monoclinic TaMo$_{5}$ (C2/m)
functional: r²SCAN
permittivity at 633 nm (ε1): -0.60
permittivity at 633 nm (ε2): 29

rhombohedral Zr$_{3}$O (R$\bar{3}$c)
functional: r²SCAN
permittivity at 633 nm (ε1): 3.8
permittivity at 633 nm (ε2): 22

Pd4Au3Sn (I4/mmm)
functional: r²SCAN
permittivity at 633 nm (ε1): -6.1
permittivity at 633 nm (ε2): 17

LaCuZn2 (F-43m)
functional: r²SCAN
permittivity at 633 nm (ε1): -14
permittivity at 633 nm (ε2): 22

orthorhombic MoPtSi (Pnma)
functional: r²SCAN
permittivity at 633 nm (ε1): 7.4
permittivity at 633 nm (ε2): 27

hexagonal IrPd$_{5}$ (P$\bar{6}$m2)
functional: r²SCAN
permittivity at 633 nm (ε1): -14
permittivity at 633 nm (ε2): 22

hexagonal LaAgIn (P$\bar{6}$m2)
functional: r²SCAN
permittivity at 633 nm (ε1): -5.1
permittivity at 633 nm (ε2): 22

orthorhombic La$_{2}$RuB$_{10}$ (Pbam)
functional: r²SCAN
permittivity at 633 nm (ε1): 8.9
permittivity at 633 nm (ε2): 12

orthorhombic La$_{3}$Ag$_{3}$Al$_{8}$ (Immm)
functional: r²SCAN
permittivity at 633 nm (ε1): 0.40
permittivity at 633 nm (ε2): 29

Pt3GaB (R32)
functional: r²SCAN
permittivity at 633 nm (ε1): -4.6
permittivity at 633 nm (ε2): 23

tetragonal MgPd$_{6}$Cu$_{2}$ (P4$_{2}$/mnm)
functional: r²SCAN
permittivity at 633 nm (ε1): -10
permittivity at 633 nm (ε2): 17

tetragonal ScNiBN (P4/nmm)
functional: r²SCAN
permittivity at 633 nm (ε1): 3.1
permittivity at 633 nm (ε2): 7.4

tetragonal CoIn$_{3}$ (P4$_{2}$/mnm)
functional: r²SCAN
permittivity at 633 nm (ε1): 19
permittivity at 633 nm (ε2): 22

tetragonal La$_{2}$Au$_{4}$Zn$_{3}$In (P$\bar{4}$m2)
functional: r²SCAN
permittivity at 633 nm (ε1): -10
permittivity at 633 nm (ε2): 13

monoclinic MgAg$_{4}$Sn (C2/m)
functional: r²SCAN
permittivity at 633 nm (ε1): -22
permittivity at 633 nm (ε2): 18

tetragonal CaHfIr$_{2}$ (P4/mmm)
functional: r²SCAN
permittivity at 633 nm (ε1): -6.4
permittivity at 633 nm (ε2): 13

orthorhombic AgPoBr$_{4}$ (Cccm)
functional: r2SCAN+rVV10
permittivity at 633 nm (ε1): -0.33
permittivity at 633 nm (ε2): 1.4

hexagonal Sc$_{3}$RuPt$_{2}$Ga$_{3}$ (P$\bar{6}$2m)
functional: r²SCAN
permittivity at 633 nm (ε1): 4.6
permittivity at 633 nm (ε2): 15

hexagonal Ca$_{5}$Al$_{5}$Bi (P$\bar{6}$m2)
functional: r²SCAN
permittivity at 633 nm (ε1): -2.3
permittivity at 633 nm (ε2): 25

hexagonal BaSrPt$_{2}$ (P$\bar{6}$m2)
functional: r²SCAN
permittivity at 633 nm (ε1): 2.3
permittivity at 633 nm (ε2): 5.9

Sr3AuGa3Ge2 (P-62m)
functional: r²SCAN
permittivity at 633 nm (ε1): -3.8
permittivity at 633 nm (ε2): 33

monoclinic ScZr$_{2}$As$_{3}$ (C2/m)
functional: r²SCAN
permittivity at 633 nm (ε1): 6.8
permittivity at 633 nm (ε2): 10

Ti4AgIn3 (I4/mmm)
functional: r²SCAN
permittivity at 633 nm (ε1): 1.2
permittivity at 633 nm (ε2): 19

monoclinic Ba$_{2}$In$_{2}$Ga (C2/m)
functional: r²SCAN
permittivity at 633 nm (ε1): 0.29
permittivity at 633 nm (ε2): 13

tetragonal MgNi$_{3}$Al$_{2}$ (P4/mmm)
functional: r²SCAN
permittivity at 633 nm (ε1): -2.8
permittivity at 633 nm (ε2): 9.3

orthorhombic CaCu$_{6}$Sn$_{6}$ (Immm)
functional: r²SCAN
permittivity at 633 nm (ε1): -16
permittivity at 633 nm (ε2): 30

YPd5Au2 (I4/mmm)
functional: r²SCAN
permittivity at 633 nm (ε1): -4.3
permittivity at 633 nm (ε2): 22

monoclinic CoN$_{2}$Se$_{2}$ (C2/m)
functional: r2SCAN+rVV10
permittivity at 633 nm (ε1): 4.6
permittivity at 633 nm (ε2): 11

Zr2OsSi2 (P4/mbm)
functional: r²SCAN
permittivity at 633 nm (ε1): 12
permittivity at 633 nm (ε2): 23

orthorhombic Pd$_{5}$Al$_{2}$Si (Pbam)
functional: r²SCAN
permittivity at 633 nm (ε1): -4.2
permittivity at 633 nm (ε2): 12

tetragonal CaPt$_{2}$B$_{2}$C (I4/mmm)
functional: r²SCAN
permittivity at 633 nm (ε1): 4.7
permittivity at 633 nm (ε2): 18

trigonal TiSnNbO$_{6}$ (P$\bar{3}$1c)
functional: r2SCAN+U
permittivity at 633 nm (ε1): 2.1
permittivity at 633 nm (ε2): 1.5